| formula | method | remark | saddle-point energy with respect to the gaseous reactant [eV] |
|---|---|---|---|
| SiClI3* dissociation to SiClI2* + I* on the CoSi(100) surface exposing both Co and Si | rev-vdW-DF2 | this method missed its lab check | -2.88 |